Computed values

## ordered Cd<sub>0.8</sub>Hg<sub>0.2</sub>S in Imm2, (001) biaxial strain, ε<sub>∥</sub> = +3%, ε<sub>⊥</sub> = 0
DFT-PBEsol results
mean distance to the nearest neighbour: 2.574 Å
shortest distance from S to its first shell of neighbours: 2.571 Å
longest distance from S to its first shell of neighbours: 2.594 Å

## WTiO<sub>4</sub> in Imm2, ε<sub>biax</sub> = +3.6% in the (001) plane
DFT-PBEsol results
density of states within about 0.2 eV of the Fermi level: 0.294 states/eV per atom
mean in-plane stress, positive in tension: 6.877 GPa

## TaMoS<sub>4</sub> in Cm
PW91 results
density of states within about 0.2 eV of the Fermi level: 0.453 states/eV per atom

## MnCoAl2 in P4/mmm
DFT-PBE results
formation energy: -0.38 eV per atom

## ordered PtGe<sub>0.5</sub>Si<sub>0.5</sub> in P2<sub>1</sub>/m, ε<sub>biax</sub> = +1.5% in the (010) plane
DFT-PBE results
longest distance from Pt to its first shell of neighbours: 3.204 Å
strain normal to the (010) plane: -1.673 %

## trigonal Se
r²SCAN+rVV10 results
bulk modulus: 21 GPa
lab value: bulk modulus = 9.1 GPa (hexagonal, 298 K)

## ZrNb<sub>3</sub>C<sub>2</sub>N<sub>2</sub> in Pm, constrained to the TaNb<sub>3</sub>C<sub>2</sub>N<sub>2</sub> lattice
DFT-PBEsol results
density of states within about 0.2 eV of the Fermi level: 0.516 states/eV per atom

## VMoS3Se in P3m1, on the lattice of NbMoS3Se
DFT (LDA) results
density of states within about 0.2 eV of the Fermi level: 0.349 states/eV per atom
spin polarisation near the Fermi level: -32.83 %
largest spin moment on one atom: 0.666 μB

## ScAlAs<sub>2</sub> in P3m1
PET-OMat-S (machine-learned potential) results
lowest optical phonon at the zone centre (negative if imaginary): 45.71 cm⁻¹

## Zn2SSe in Ima2
Stillinger-Weber (force field) results
energy relative to the P-4m2 order: 1.190 meV/atom

## monoclinic Al2 Ga1 In1 O6 in Cm, (100) in-plane biaxial strain of +3%, no out-of-plane cell relaxation
PBE+D4 results
theoretical band gap: 2.07 eV

## MgLu<sub>2</sub>Al in Fm-3m
PW91 results
lowest optical phonon at the zone centre (negative if imaginary): 103.3 cm⁻¹